Formula, Case, Theory, Remark, Result
Y-doped wurtzite Al0.67Sc0.33N with Y on 16.7% of cation sites, "(0001) thin film, in-plane biaxial strain -1%, one Al24Sc16Y8N48 quasirandom supercell, homogeneous ferroelectric switching along the path through the planar h-BN-like configuration", HSE06 on r2SCAN+rVV10 geometries, not checked against measurements, switching barrier 223.5 meV per formula unit
"AlN (wurtzite), Ca content 8.33% and Hf content 8.33% of cation sites", "(0001) thin film, in-plane biaxial strain +3%, one Al40Ca4Hf4N48 quasirandom supercell, homogeneous ferroelectric switching along the path through the planar h-BN-like configuration", r2SCAN, not checked against measurements, "switching barrier 187.8 meV per formula unit; energy of the reversed state relative to the start, with the dopants left in place 10.4 meV per formula unit; spontaneous polarization (half the charge switched along c) 106.3 μC/cm²"